First-principles data

The (100) surface plane of orthorhombic CaO₂ [No. 33] (slab thickness = 10.5 Å) was studied in PBEsol+D3(BJ), where its IP equals 3.8 eV.
Within DFT (r2SCAN), the (11-20) surface plane of rhombohedral In₄AlN₃P₂ [No. 160] (slab thickness = 7.3 Å) is found to have an IP of 5.3 eV.
The (100) surface of BeCu2Br4 [I-42m] (5.6 Å film) was studied in DFT (PBEsol), where its IP equals 5.7 eV.
Within DFT (r2SCAN), the (010) surface of SrCrMn2F8 [Cmmm] (11.1 Å film) (remark: not the ground state) is found to have an IP of 3.8 eV.
Within hybrid DFT (HSE06), the (11-20) surface plane of hexagonal SrHOI [No. 186] (slab thickness = 6.3 Å) is found to have an IP of 6.5 eV.
Within DFT (PBEsol), the (110) surface of Pb2CdSeTe2 [C2/m] (8.3 Å film) is found to have an IP of 4.7 eV.
The (11-20) surface plane of rhombohedral Li₄SrAs₂ [No. 166] (slab thickness = 10.9 Å) was studied in DFT (r2SCAN), where its IP equals 4.0 eV.
The (010) surface plane of monoclinic Pb₃SnSSe₃ [No. 8] (slab thickness = 10.6 Å) was studied in HSE12+SOC, where its IP equals 4.9 eV.
The (010) surface of YWN3 [Ama2] (14.5 Å film) was studied in DFT (r2SCAN), where its IP equals 4.9 eV.
Within DFT (r2SCAN), the (10-10) surface of BaHfS3 [R-3c] (8.1 Å film) is found to have an IP of 6.3 eV.
Within hybrid DFT (HSE06), the (001) surface plane of monoclinic In₂Se [No. 12] (slab thickness = 12.2 Å) is found to have an IP of 4.3 eV.
Within vdW-DF3-opt1, the (010) surface plane of monoclinic BaAsF [No. 12] (slab thickness = 8.9 Å) is found to have an IP of 2.7 eV.
The (010) surface plane of monoclinic ordered Sn₀.₅Ge₀.₂₅Si₀.₂₅ [No. 11] (H-capped slab of thickness 4.3 Å) was studied in hybrid DFT (HSE06), where its IP equals 5.3 eV.
The (010) surface of SrI2 [Pbca] (22.7 Å film) was studied in DFT (r2SCAN), where its IP equals 6.8 eV.
The (11-20) surface plane of rhombohedral AlB₃N₄ [No. 160] (slab thickness = 6.7 Å) was studied in hybrid DFT (HSE06), where its IP equals 6.1 eV.
Within r2SCAN+D3(BJ), the (100) surface plane of monoclinic K₂CdCl₄ [No. 12] (slab thickness = 22.9 Å) is found to have an IP of 6.4 eV.
Within hybrid DFT (HSE06), the (010) surface plane of orthorhombic Ga₂Al₃P₄As [No. 44] (slab thickness = 5.8 Å) is found to have an IP of 6.0 eV.
The (101) surface plane of scheelite-type ZrGeO₄ (slab thickness = 13.3 Å) was studied in DFT-LDA, where its IP equals 6.2 eV.
Within HLE17, a 2D slab of orthorhombic TiS₃ [No. 63] (1-layer-thick film) is found to have an IP of 6.9 eV.
The (100) surface of CdSbP [C2] (4.4 Å film) was studied in HISS, where its IP equals 5.1 eV.
The (010) surface plane of monoclinic Mg₂C₃ [No. 12] (slab thickness = 7.0 Å) was studied in hybrid DFT (HSE06), where its IP equals 4.5 eV.
Within BLYP, the (11-20) surface plane of rhombohedral Ge₅SSe₃Te [No. 160] (slab thickness = 5.9 Å) is found to have an IP of 4.8 eV.
Within mBEEF, the (100) surface plane of tetragonal SrGaN [No. 129] (slab thickness = 5.7 Å) is found to have an IP of 3.8 eV.
The (010) surface of Bi2Se2Te [Immm] (8.7 Å film) was studied in optB88-vdW, where its IP equals 5.4 eV.
The (001) surface plane of ferberite (FeWO₄) (slab thickness = 7.4 Å) was studied in BEEF-vdW, where its IP equals 6.0 eV.
Within HSEsol, a sheet of LaTlI [P-3m1] (2 layers) is found to have an IP of 4.2 eV.
Within DFT-LDA, the (110) surface plane of monoclinic CaGaI₃ [No. 12] (slab thickness = 19.4 Å) is found to have an IP of 6.1 eV.
Within MS-B86bl, the (010) surface plane of monoclinic GaAl₂N₃ [No. 9] (slab thickness = 14.1 Å) is found to have an IP of 5.6 eV.
Within DFT-LDA, the (100) surface plane of tetragonal Rb₂HgGeSe₄ [No. 82] (slab thickness = 11.6 Å) is found to have an IP of 5.4 eV.
A 2D slab of monoclinic CdSn₂O₂Br₂ [No. 12] (1-layer-thick film) was studied in hybrid DFT (HSE06), where its IP equals 6.4 eV.
The (101) surface of BeAg2I4 [I-42m] (11.2 Å film) was studied in DFT-LDA, where its IP equals 6.2 eV.
Within HISS+SOC, the (100) surface of Na2UO4 [Pbam] (5.7 Å film) is found to have an IP of 7.0 eV.